{"formula": "bare ruthenium(0001)", "case": "reaction HfCp(OMe)3 → Hf(C5H5)(OMe)2* + OMe* (HfCp(OMe)3 = (cyclopentadienyl)trimethoxohafnium) at a full inhibitor layer of butanethiol (bound by BuSH → C4H9S* + ½ H2; 5.7 per nm²), less one molecule per cell,, supercell area 1.57 nm², p_gas = 10 Pa", "xc": "transition-state theory on optB88-vdW//r²SCAN+rVV10", "remark": "not checked against measurements; from a constrained structure, not a true saddle; with estimated vibrations", "decadic logarithm of the rate coefficient in s⁻¹ for reaction out of the adsorbed state at 250 °C": -26.1}
{"formula": "native oxide of Co metal (wurtzite CoO(0001) model, 5.7 bridging OH groups per nm²)", "case": "reaction HfCp(OMe)3 → Hf(C5H5)(OMe)2* + OMe* (HfCp(OMe)3 = (cyclopentadienyl)trimethoxohafnium), supercell area 1.40 nm², p_gas = 10 Pa", "xc": "transition-state theory on HSE06-D3(BJ)//r²SCAN+rVV10", "remark": "r2SCAN+rVV10 missed its lab check on sticking probabilities; includes a rearrangement of the surface; other bonds change too; the saddle may be that of another motion; with estimated vibrations", "decadic logarithm of the rate coefficient in s⁻¹ for reaction out of the adsorbed state at 250 °C": 9.9}
{"formula": "amorphous Si₃N₄ with surface densities of 4.3 NH₂ and 4.3 NH per nm²", "case": "reaction MeSO3H → O3SMe* + H* (by O-H scission, opening one of the surface's Si-N bonds; MeSO3H = methanesulfonic acid), supercell area 1.16 nm², p_gas = 10 Pa", "xc": "transition-state theory on rev-vdW-DF2//r²SCAN+rVV10", "remark": "this method missed its lab check on sticking probabilities; a higher saddle may lie on the way; its edge-sharing tetrahedra may be unusually reactive; one patch of a glass that a learned potential made; the slab has a lower form; with estimated vibrations", "decadic logarithm of the rate coefficient in s⁻¹ for reaction out of the adsorbed state at 250 °C": 12.5}
{"formula": "a-Al₂O₃ with a surface OH coverage of 7.2 per nm²", "case": "reaction TiCl4 → TiCl3* + Cl*, supercell area 1.11 nm², p_gas = 10 Pa", "xc": "transition-state theory on rev-vdW-DF2//r²SCAN+rVV10", "remark": "this method missed its lab check on sticking probabilities; an unconfirmed saddle; one patch of a glass that a learned potential made; other bonds change too; the saddle may be that of another motion; the slab has a lower form; with estimated vibrations", "decadic logarithm of the rate coefficient in s⁻¹ for reaction out of the adsorbed state at 250 °C": 8.8}
{"formula": "bare tungsten(110)", "case": "reaction Hf(NMe2)4 → Hf(NMe2)3* + NMe2* (Hf(NMe2)4 = tetrakis(dimethylamido)hafnium) at a full inhibitor layer of (dimethylamino)trimethylsilane (bound by SiMe3(NMe2) → SiC5H14N* + ½ H2; 2.0 per nm²), supercell area 1.48 nm², p_gas = 10 Pa", "xc": "transition-state theory on rev-vdW-DF2//r²SCAN+rVV10", "remark": "not checked against measurements; an unconfirmed saddle; other bonds change too; the inhibitors move aside, over an unknown barrier; with estimated vibrations", "decadic logarithm of the rate coefficient in s⁻¹ for reaction out of the adsorbed state at 250 °C": -8.7}
{"formula": "a-SiO₂ with a surface OH coverage of 4.1 per nm²", "case": "reaction [C2H3O2]* + AlMe2(OiPr) → Me* + [C2H3O2]AlMe(OiPr) (AlMe2(OiPr) = isopropoxodimethylaluminium) at a full inhibitor layer of acetic acid (bound by AcOH + OH* → C2H3O2* + H2O; 3.4 per nm²), supercell area 1.45 nm², p_gas = 10 Pa", "xc": "transition-state theory on rev-vdW-DF2//r²SCAN+rVV10", "remark": "not checked against measurements; an unconfirmed saddle; one patch of a glass that a learned potential made; the slab has a lower form; with estimated vibrations", "decadic logarithm of the rate coefficient in s⁻¹ for reaction out of the adsorbed state at 250 °C": -3.1}
{"formula": "bare TiN(100)", "case": "reaction Mo(PhEt)2 → Mo(PhEt)* + PhEt* (Mo(PhEt)2 = bis(ethylbenzene)molybdenum) at a full inhibitor layer of ethanol (bound by EtOH → C2H5O* + ½ H2; 6.7 per nm²), less one molecule per cell,, 1.78 nm² cell, gas at 10 Pa", "xc": "transition-state theory on rev-vdW-DF2//r²SCAN+rVV10", "remark": "not checked against measurements; from a constrained structure, not a true saddle; with estimated vibrations", "decadic logarithm of the rate coefficient in s⁻¹ for reaction out of the adsorbed state at 250 °C": -21.0}
{"formula": "amorphous HfO2 with 6.7 OH per nm²", "case": "reaction [C2H5O]* + MoCl5 → Cl* + [C2H5O]MoCl4 at a full inhibitor layer of ethanol (bound by EtOH + OH* → C2H5O* + H2O; 5.9 per nm²), less one molecule per cell,, 1.19 nm² cell, gas at 10 Pa", "xc": "transition-state theory on rev-vdW-DF2//r²SCAN+rVV10", "remark": "not checked against measurements; a structure isn't fully relaxed; from a constrained structure, not a true saddle; its electronic state is in doubt; one patch of a glass that a learned potential made; the top may be a constrained point on the way into the layer; with estimated vibrations", "decadic logarithm of the rate coefficient in s⁻¹ for reaction out of the adsorbed state at 400 °C": 6.3}
{"formula": "hydroxylated monoclinic ZrO2(-111), with 4.5 bridging OH per nm²", "case": "reaction RuCpEt(CO)2 → Ru(C5H5)(CO)2* + Et* (RuCpEt(CO)2 = dicarbonyl(cyclopentadienyl)(ethyl)ruthenium), 1.33 nm² cell, gas at 10 Pa", "xc": "transition-state theory on optB88-vdW//r²SCAN+rVV10", "remark": "r2SCAN+rVV10 missed its lab check on sticking probabilities; a higher saddle may lie on the way; a lower path may exist; the saddle covers only part of the step; with estimated vibrations", "decadic logarithm of the rate coefficient in s⁻¹ for reaction out of the adsorbed state at 250 °C": -4.2}
{"formula": "bare copper(111)", "case": "reaction [C5HF6O2]* + Hf(NMe2)4 → NMe2* + [C5HF6O2]Hf(NMe2)3* (Hf(NMe2)4 = tetrakis(dimethylamido)hafnium) at a full inhibitor layer of hexafluoroacetylacetone (enol) (bound by Hhfac → C5HO2F6* + ½ H2; 2.7 per nm²), supercell area 1.48 nm², p_gas = 10 Pa", "xc": "transition-state theory on optB88-vdW//r²SCAN+rVV10", "remark": "not checked against measurements; from a constrained structure, not a true saddle; with estimated vibrations", "decadic logarithm of the rate coefficient in s⁻¹ for reaction out of the adsorbed state at 250 °C": -4.4}
{"formula": "bare Pt(111)", "case": "reaction [C5H14NSi]* + Hf(NMe2)4 → NMe2* + [C5H14NSi]Hf(NMe2)3* (Hf(NMe2)4 = tetrakis(dimethylamido)hafnium) at a full inhibitor layer of (dimethylamino)trimethylsilane (bound by SiMe3(NMe2) → SiC5H14N* + ½ H2; 1.8 per nm²), 1.67 nm² cell, gas at 10 Pa", "xc": "transition-state theory on rev-vdW-DF2//r²SCAN+rVV10", "remark": "not checked against measurements; with estimated vibrations", "decadic logarithm of the rate coefficient in s⁻¹ for reaction out of the adsorbed state at 250 °C": -6.8}
{"formula": "a-Ta₂O₅ with a surface OH coverage of 4.7 per nm²", "case": "reaction Si(nPr)(OMe)3 → Si(nPr)(OMe)2* + OMe* (Si(nPr)(OMe)3 = trimethoxy(propyl)silane), supercell area 1.27 nm², p_gas = 10 Pa", "xc": "transition-state theory on optB88-vdW//r²SCAN+rVV10", "remark": "r2SCAN+rVV10 missed its lab check on sticking probabilities; one patch of a glass that a learned potential made; the slab has a lower form", "decadic logarithm of the rate coefficient in s⁻¹ for reaction out of the adsorbed state at 250 °C": 4.3}